DFT results

LiSi2N3 (Cc) by DFT-r2SCAN => shear modulus G 131 GPa, elastic modulus 316 GPa
InGaGeTe (Pmma), (111) surface by r²SCAN+rVV10 => E<sub>vac</sub> − E<sub>VBM</sub> 4.4 eV
WMnB4 (R-3m) by DFT-r2SCAN => V/N 8 Å³ per atom
PtAu<sub>2</sub>O<sub>5</sub> (P-1, no. 2) by r²SCAN+rVV10 => V/N 12 Å³ per atom
ZrMo<sub>2</sub>O<sub>6</sub> (Pbcn, no. 60) by DFT-r2SCAN => net spin moment 0.0 μ_B/atom
Al2Si (P-3m1) by DFT-r2SCAN => theoretical band gap E<sub>g</sub> 0.0 eV
MgZn3Se4 (Pmn21), (120) surface by DFT-r2SCAN => specific surface energy 0.4 J m-2
chalcopyrite CGSe by DD-r²SCANH with spin-orbit coupling => theoretical band gap E<sub>g</sub> 1.3 eV [experiment: band gap 1.68 eV (bulk)]
MgIn2SiN4 (I-4) by DFT-r2SCAN => V/N 13 Å³ per atom
ordered FeTe<sub>0.5</sub>Se<sub>1.5</sub> (Pm, no. 6) by r²SCAN+rVV10 => ρ<sub>calc</sub> 7.54 g/cm3, cohesive energy E<sub>c</sub> 3.64 eV per atom
Ca<sub>4</sub>AuSb<sub>3</sub> (P2<sub>1</sub>2<sub>1</sub>2<sub>1</sub>, no. 19) by DFT-r2SCAN => net spin moment 0.0 μ_B/atom
Hf<sub>8</sub>MnB<sub>18</sub> (R-3m, no. 166), double counting: fixed, bands: r2scan, kelvin: 600 by r²SCAN+DMFT at 600 K with a fixed double counting => DMFT magnetic-ion character of the band-edge states (lesser of the two edge values, 0 if there is no gap or a broad band defines it) 0.00 %